Simulation summary

a-GaZnO (Ga:Zn = 1:1), O atom (neighbours Ga at 1.89 Å (which has 5 O), Ga at 1.91 Å (5 O), Zn at 2.09 Å (4 O), Zn at 2.32 Å (5 O); 3.71 Å from the defect) at an O vacancy (charge +2; the missing O was bonded to 1 Ga and 3 Zn; nearest metals Ga at 2.1 Å, Zn at 2.7 Å, Zn at 2.8 Å, Zn at 2.9 Å and Ga at 3.2 Å) | r2SCAN with half a core hole (remark: such values missed their lab check; a learned potential made the glass; includes a lasting rearrangement of the glass) | O K-edge absorption onset shift relative to the same atom without the defect: -0.02 eV | O K-edge NEXAFS centroid shift referenced to the same atom without the defect: -0.08 eV
a-InGaO (In:Ga = 3:1), O atom (of those within 4 Å) whose 1s level changes most at an O vacancy (charge +2) | r2SCAN with half a core hole (remark: such values missed their lab check; a learned potential made the glass; some sites aren't minima in HSE06; some sites include a lasting rearrangement of the glass) | mean shift of the O K-edge absorption onset relative to the same atom in the defect-free structure (35 sites): -0.17 eV | chemical shift of the O K absorption edge onset relative to the same atom with no defect (bottom of the range over 35 sites): -0.84 eV | change in onset energy of an atom's O K-edge absorption on introducing the defect, highest of 35 sites: 0.53 eV | variability (1 SD) of the O K-edge absorption threshold shift across 35 sites: 0.31 eV | shift in the O K-edge absorption threshold from that of the same atom with no defect, average of the 7 sites with bonds to 2 indium and 1 gallium atoms: -0.27 eV | shift in the O K-edge absorption threshold from that of the same atom with no defect, average of the 6 sites with bonds to 2 indium and 2 gallium atoms: -0.05 eV
amorphous mixed oxide of indium, gallium and zinc in the atomic proportions 1:3:6, O atom (neighbours Ga at 1.92 Å (which has 4 O), Ga at 2.00 Å (4 O), Zn at 2.06 Å (4 O), Zn at 2.26 Å (4 O); 2.39 Å from the defect) at an O vacancy (charge +2; the missing O was bonded to 1 Ga and 3 Zn; nearest metals Ga at 2.0 Å, Zn at 2.1 Å, Zn at 2.7 Å, Zn at 2.8 Å and Ga at 3.4 Å) | r2SCAN with a full core hole (remark: such values missed their lab check; a learned potential made the glass) | O K-edge absorption onset shift relative to the same atom without the defect: 0.30 eV | O K-edge NEXAFS centroid shift referenced to the same atom without the defect: -0.28 eV
am-In2O3, O atom (of a hydroxyl; neighbours In at 2.10 Å (which has 5 O), In at 2.27 Å (6 O); H at 0.981 Å; 0.98 Å from the defect) at interstitial H (charge +1; as a hydroxyl; nearest metals In at 2.6 Å, In at 2.6 Å, In at 2.6 Å, In at 2.7 Å and In at 2.8 Å) | r2SCAN with half a core hole (remark: such values missed their lab check; a learned potential made the glass) | O K-edge absorption onset shift relative to the same atom without the defect: 1.74 eV | O K-edge NEXAFS centroid shift referenced to the same atom without the defect: 1.72 eV
amorphous mixed oxide of indium, gallium and zinc in the atomic proportions 2:3:1, O atom (of a hydroxyl; neighbours Ga at 2.03 Å (which has 5 O), Ga at 2.05 Å (6 O), Ga at 2.28 Å (6 O); H at 0.978 Å; 0.98 Å from the defect) at interstitial H (charge +1; as a hydroxyl; nearest metals Ga at 2.4 Å, Ga at 2.5 Å, In at 2.7 Å, Ga at 2.9 Å and Ga at 3.0 Å) | LAK with a full core hole on r2SCAN geometries (remark: such values missed their lab check; a learned potential made the glass) | O K-edge absorption onset shift relative to the same atom without the defect: 1.63 eV | O K-edge NEXAFS centroid shift referenced to the same atom without the defect: 0.54 eV
amorphous mixed oxide of indium, gallium and zinc in the atomic proportions 2:1:3, O atom (neighbours Ga at 1.92 Å (which has 4 O), In at 2.19 Å (6 O), In at 2.21 Å (5 O), In at 2.43 Å (6 O); 2.69 Å from the defect) at an O vacancy (charge +2; the missing O was bonded to 3 In and 1 Zn; nearest metals In at 2.2 Å, Zn at 2.4 Å, In at 2.4 Å, In at 2.5 Å and Zn at 2.8 Å) | r2SCAN with a full core hole (remark: such values missed their lab check; a learned potential made the glass) | O K-edge absorption onset shift relative to the same atom without the defect: -0.01 eV | O K-edge NEXAFS centroid shift referenced to the same atom without the defect: -0.45 eV
amorphous mixed oxide of indium, gallium and zinc in the atomic proportions 5:1:3, O atom (of a hydroxyl; neighbours In at 2.12 Å (which has 5 O), In at 2.25 Å (6 O), In at 2.44 Å (6 O); H at 1.042 Å; 1.04 Å from the defect) at interstitial H (charge +1; as a hydroxyl; nearest metals In at 2.6 Å, In at 2.6 Å, In at 2.7 Å, In at 2.7 Å and In at 2.8 Å) | r2SCAN with half a core hole (remark: such values missed their lab check; a learned potential made the glass) | O K-edge absorption onset shift relative to the same atom without the defect: 1.42 eV | O K-edge NEXAFS centroid shift referenced to the same atom without the defect: 1.82 eV
amorphous mixed oxide of indium, gallium and zinc in the atomic proportions 1:4:1, O atom (of a hydroxyl; neighbours In at 2.16 Å (which has 6 O), In at 2.45 Å (6 O); H at 0.970 Å; 0.97 Å from the defect) at interstitial H (charge +1; as a hydroxyl; nearest metals In at 2.5 Å, In at 2.7 Å, Ga at 3.0 Å, In at 3.2 Å and In at 3.3 Å) | r2SCAN with half a core hole (remark: such values missed their lab check; a learned potential made the glass) | O K-edge absorption onset shift relative to the same atom without the defect: 1.79 eV | O K-edge NEXAFS centroid shift referenced to the same atom without the defect: 0.77 eV
a-InGaO (In:Ga = 1:2), O atom (neighbours Ga at 1.84 Å (which has 4 O), In at 2.03 Å (4 O), In at 2.23 Å (4 O); 3.54 Å from the defect) at an O vacancy (charge 0; the missing O was bonded to 1 In and 2 Ga; nearest metals In at 1.6 Å, Ga at 1.7 Å, Ga at 2.4 Å, Ga at 3.2 Å and Ga at 3.7 Å) | r2SCAN with half a core hole (remark: such values missed their lab check; a learned potential made the glass) | O K-edge absorption onset shift relative to the same atom without the defect: -0.52 eV | O K-edge NEXAFS centroid shift referenced to the same atom without the defect: -0.08 eV
a-InGaZnO4 at a low density of 4.75 g/cm³, O atom (of those within 4 Å) whose 1s level changes most at an O vacancy (charge +2) | LAK with a full core hole on r2SCAN geometries (remark: such values missed their lab check; a learned potential made the glass; some sites aren't minima in HSE06; some sites include a lasting rearrangement of the glass) | mean shift of the O K-edge absorption onset relative to the same atom in the defect-free structure (36 sites): -0.16 eV | chemical shift of the O K absorption edge onset relative to the same atom with no defect (bottom of the range over 36 sites): -1.25 eV | change in onset energy of an atom's O K-edge absorption on introducing the defect, highest of 36 sites: 0.86 eV | variability (1 SD) of the O K-edge absorption threshold shift across 36 sites: 0.52 eV | shift in the O K-edge absorption threshold from that of the same atom with no defect, average of the 3 sites with bonds to 2 gallium and 1 zinc atoms: 0.40 eV | shift in the O K-edge absorption threshold from that of the same atom with no defect, average of the 5 sites with bonds to 2 indium and 1 gallium atoms: -0.52 eV
amorphous mixed oxide of indium, gallium and zinc in the atomic proportions 1:1:2, O atom (neighbours Ga at 1.82 Å (which has 4 O), Zn at 1.93 Å (4 O), Ga at 1.93 Å (4 O); 2.91 Å from the defect) at an O vacancy (charge 0; the missing O was bonded to 2 In and 1 Ga; nearest metals Ga at 1.5 Å, In at 1.7 Å, In at 2.2 Å, Ga at 3.3 Å and Ga at 3.5 Å) | LAK with a full core hole on r2SCAN geometries (remark: such values missed their lab check; a learned potential made the glass) | O K-edge absorption onset shift relative to the same atom without the defect: -0.40 eV | O K-edge NEXAFS centroid shift referenced to the same atom without the defect: 0.26 eV
amorphous In-Zn oxide (In:Zn = 2:1), O atom (neighbours Zn at 1.83 Å (which has 3 O), Zn at 1.97 Å (5 O), In at 2.04 Å (4 O); 2.59 Å from the defect) at an O vacancy (charge +2; the missing O was bonded to 1 In and 3 Zn; nearest metals Zn at 1.9 Å, Zn at 2.3 Å, Zn at 2.4 Å, In at 2.5 Å and In at 3.3 Å) | LAK with a full core hole on r2SCAN geometries (remark: such values missed their lab check; a learned potential made the glass) | O K-edge absorption onset shift relative to the same atom without the defect: 0.11 eV | O K-edge NEXAFS centroid shift referenced to the same atom without the defect: -0.30 eV